Calculated properties

pristine TiN(100), diethylzinc adsorbed on a full inhibitor layer of butanethiol (bound by BuSH → C4H9S* + ½ H2; 5.6 per nm²), less one molecule per cell,, 1.78 nm² periodic slab model by transition-state theory on r²SCAN+rVV10 (remark: not checked against measurements; the reference layer relaxed to a lower form; with estimated vibrations) => log10 of the molecular desorption rate constant in s⁻¹ at 150 °C 12.2
clean W(110) surface, tetrakis(dimethylamido)hafnium adsorbed on a full inhibitor layer of butylsilane (bound by SiH3(nBu) → SiC4H11* + ½ H2; 4.7 per nm²), 1.48 nm² periodic slab model by transition-state theory on optB88-vdW//r²SCAN+rVV10 (remark: not checked against measurements; with estimated vibrations) => log10 of the molecular desorption rate constant in s⁻¹ at 150 °C 10.3, log10 of the molecular desorption rate constant in s⁻¹ at 250 °C 12.0
methylated amorphous SiO2 (a model of SiOCH), with 2.8 Si-CH3 and 1.4 OH per nm², carrying the product of O-H* + Mo(C6H6)2 → O-Mo(C6H6)(C6H6·H)*, H2 adsorbed, 1.45 nm² periodic slab model by transition-state theory on HSE06-D3(BJ)//r²SCAN+rVV10 (remark: not checked against measurements; one patch of a glass that a learned potential made; the slab may have a lower form) => log10 of the molecular desorption rate constant in s⁻¹ at 150 °C 12.6, log10 of the molecular desorption rate constant in s⁻¹ at 250 °C 12.6, log10 of the molecular desorption rate constant in s⁻¹ at 350 °C 12.6, log10 of the molecular desorption rate constant in s⁻¹ at 450 °C 12.6
clean Ru(0001) surface, tricarbonyl(trimethylenemethane)ruthenium adsorbed on a full inhibitor layer of pinacolborane (bound by HBpin → BC6H12O2* + ½ H2; 2.5 per nm²), 1.57 nm² periodic slab model by transition-state theory on r²SCAN+rVV10 (remark: not checked against measurements; with estimated vibrations) => log10 of the molecular desorption rate constant in s⁻¹ at 150 °C 12.9
clean Cu(111) surface, bis(cyclopentadienyl)dimethylhafnium adsorbed on a full inhibitor layer of pyridine (bound by pyridine → C5H4N* + ½ H2; 4.7 per nm²), 1.48 nm² periodic slab model by transition-state theory on rev-vdW-DF2//r²SCAN+rVV10 (remark: not checked against measurements; with estimated vibrations) => log10 of the molecular desorption rate constant in s⁻¹ at 150 °C 12.7
amorphous MoO₃ slab with a surface OH density of 4.1 per nm², modeling the native oxide on molybdenum, H2 adsorbed on a full inhibitor layer of ethanol (bound by EtOH + OH* → C2H5O* + H2O; 3.4 per nm²), 1.46 nm² periodic slab model by transition-state theory on optB88-vdW//r²SCAN+rVV10 (remark: r2SCAN+rVV10 missed its lab check on layers' densities and losses; one patch of a glass that a learned potential made) => log10 of the molecular desorption rate constant in s⁻¹ at 150 °C 12.9
amorphous Al2O3 with 7.2 OH per nm², MoO2Cl2 adsorbed on a full inhibitor layer of octylphosphonic acid (bound by OctPO3H2 → OctPO3H2*; 4.5 per nm²), 1.11 nm² cell by transition-state theory on HSE06-D3(BJ)//r²SCAN+rVV10 (remark: not checked against measurements; one patch of a glass that a learned potential made; the reference layer relaxed to a lower form; the slab has a lower form; with estimated vibrations) => log10 of the molecular desorption rate constant in s⁻¹ at 250 °C 12.9
product state of O-H* + MoCp2H2 → O-MoH(C₅H₅)₂* + H₂ on a-Ta₂O₅ at 4.7 OH nm⁻², H2 adsorbed, 1.27 nm² periodic slab model by transition-state theory on ωB97M-V//r²SCAN+rVV10 (remark: not checked against measurements; one patch of a glass that a learned potential made; the precursor's own reaction is doubtful; the slab has a lower form) => log10 of the molecular desorption rate constant in s⁻¹ at 150 °C 12.7, log10 of the molecular desorption rate constant in s⁻¹ at 250 °C 12.8, log10 of the molecular desorption rate constant in s⁻¹ at 350 °C 12.8, log10 of the molecular desorption rate constant in s⁻¹ at 450 °C 12.8